Formula & Space group & System & Method & Result \\
\hline
Ba(SCN)2 & C2/c & gap: HSE06, wavelength: 589, thickness: 500 & r²SCAN & computed E$_P$ at the smallest direct gap 0.06 eV \\
CdInAsS & R3m & - & r2SCAN+rVV10 & computed E$_P$ at the smallest direct gap 6.33 eV; computed energy of the absorption threshold above the fundamental gap 0.15 eV \\
RbB$_5$C & Pm & gap: G0W0, wavelength: 1550, thickness: 500 & r²SCAN & computed E$_P$ at the smallest direct gap 0.00 eV \\
CuTiLi$_4$P$_3$ & Imm2 & - & r2SCAN+rVV10 & computed E$_P$ at the smallest direct gap 0.17 eV \\
Zn$_2$CuCa$_2$P$_3$ & P6$_3$/mmc & - & r2SCAN+rVV10 & computed E$_P$ at the smallest direct gap 0.00 eV \\
SnSrSeS & I$\bar{4}$m2 & - & r²SCAN & computed E$_P$ at the smallest direct gap 3.34 eV; computed energy of the absorption threshold above the fundamental gap 0.05 eV \\
KGeSiH & P6$_3$mc & - & r²SCAN & computed E$_P$ at the smallest direct gap 13.64 eV; computed energy of the absorption threshold above the fundamental gap 0.19 eV \\
ordered In$_{0.5}$Ga$_{0.5}$Se & P6$_3$mc & - & r2SCAN+rVV10 & computed E$_P$ at the smallest direct gap 2.48 eV \\
CdInCl3 & Pnma & - & r2SCAN+rVV10 & computed E$_P$ at the smallest direct gap 2.41 eV \\
stannous tungstate (SnWO$_4$) & C2/c & - & r²SCAN & computed E$_P$ at the smallest direct gap 2.28 eV \\
B$_2$CN$_2$ & Cm & - & r2SCAN+rVV10 & computed E$_P$ at the smallest direct gap 2.25 eV \\
Ag$_3$KO$_2$ & Ibam & - & r²SCAN & computed E$_P$ at the smallest direct gap 0.00 eV \\
BeZn$_3$Te$_4$ & P$\bar{4}$3m & - & r2SCAN+rVV10 & computed E$_P$ at the smallest direct gap 5.09 eV; computed energy of the absorption threshold above the fundamental gap 0.10 eV \\
TaNbO2Cl4 & C2 & - & r2SCAN+rVV10 & computed E$_P$ at the smallest direct gap 0.01 eV \\
1T'''-MoS2 & P31m & - & r2SCAN+D4 & computed E$_P$ at the smallest direct gap 0.00 eV; computed energy of the absorption threshold above the fundamental gap 0.18 eV \\
LiSr3NbN4 & Pnna & - & r²SCAN & computed E$_P$ at the smallest direct gap 0.04 eV \\
ZnCd$_2$Te$_3$ & Imm2 & - & r2SCAN+rVV10 & computed E$_P$ at the smallest direct gap 4.10 eV; computed energy of the absorption threshold above the fundamental gap 0.10 eV \\
ordered CsSnBr$_{0.5}$Cl$_{2.5}$ & P2$_1$/c & gap: HSE06, wavelength: 589, thickness: 500 & r2SCAN+rVV10 & computed E$_P$ at the smallest direct gap 3.58 eV \\
TlAgTe & Pnma & gap: HSE06, wavelength: 589, thickness: 500 & r2SCAN+rVV10 & computed E$_P$ at the smallest direct gap 0.30 eV \\
ZnIn2Te4 & I-42m & - & r2SCAN+rVV10 & computed E$_P$ at the smallest direct gap 5.11 eV; computed energy of the absorption threshold above the fundamental gap 0.13 eV \\
ordered Cs$_{0.5}$Rb$_{0.5}$Br$_3$ & R$\bar{3}$m & - & r²SCAN & computed E$_P$ at the smallest direct gap 0.00 eV \\
SiClF2 & P-1 & gap: HSE06, wavelength: 589, thickness: 500 & r²SCAN & computed E$_P$ at the smallest direct gap 2.34 eV \\
Ca$_2$Sr$_2$SbBr$_5$ & Immm & - & r2SCAN+rVV10 & computed E$_P$ at the smallest direct gap 1.29 eV \\
CaBaNI & R3m & - & r2SCAN+rVV10 & computed E$_P$ at the smallest direct gap 0.28 eV \\
NbTl$_3$Te$_4$ & I$\bar{4}$3m & gap: HSE06, wavelength: 589, thickness: 500 & r2SCAN+rVV10 & computed E$_P$ at the smallest direct gap 0.18 eV \\
ordered K$_2$Se$_{0.5}$S$_{0.5}$ & I4$_1$/amd & - & r²SCAN & computed E$_P$ at the smallest direct gap 0.17 eV \\
Cs$_3$OBr & P6$_3$/mmc & - & r2SCAN+rVV10 & computed E$_P$ at the smallest direct gap 0.28 eV \\
Ba3LuSb2O9 & Immm & gap: G0W0, wavelength: 297, thickness: 500 & r²SCAN & computed E$_P$ at the smallest direct gap 1.85 eV \\
MoCaBa$_3$O$_7$ & P2$_1$/m & - & r²SCAN & computed E$_P$ at the smallest direct gap 0.02 eV \\
Cd$_3$Li$_2$SiAs$_4$ & I$\bar{4}$2m & - & r²SCAN & computed E$_P$ at the smallest direct gap 6.93 eV; computed energy of the absorption threshold above the fundamental gap 0.23 eV \\
Be$_3$AsP & Cc & - & r2SCAN+rVV10 & computed E$_P$ at the smallest direct gap 0.01 eV \\
POBr$_9$ & P$\bar{1}$ & - & r2SCAN+D4 & computed E$_P$ at the smallest direct gap 0.00 eV \\